DFT results

1. a free-standing (101) film of 8 cation layers cut from polar orthorhombic (Pca21) Hf0.5Zr0.5O2, polar axis c, Hf and Zr in alternate planes, at -1.5% biaxial strain, bare, faces named by its polarization as cut: r2SCAN+rVV10 (remark: not checked against measurements; the film left that phase as it relaxed, and what it became depends on the search) eff. coordination no., cation layer 1 from the positive-polarization side 5.1, eff. coordination no., cation layer 2 from the positive-polarization side 6.1, eff. coordination no., cation layer 3 from the positive-polarization side 6.3, eff. coordination no., cation layer 4 from the positive-polarization side 6.2, eff. coordination no., cation layer 5 from the positive-polarization side 6.2, eff. coordination no., cation layer 6 from the positive-polarization side 6.4
2. cubic ScAl3 [Pm-3m], aluminum-site silver (Ag_Al): RPBE + defect scattering theory (remark: not checked against measurements) dilute-limit defect resistivity per at.% 5.46 μΩ cm per at.%